Simulation summary

| compound | symmetry | theory | energy above hull [meV/atom] | cohesive energy [eV/atom] | density [g/cm³] | formation energy with spin-orbit coupling [eV/atom] |
|---|---|---|---|---|---|---|
| Eu2IrH5 | I4mm, tetragonal | r2SCAN | 0.0 | 3.58 | 7.91 | -0.682 |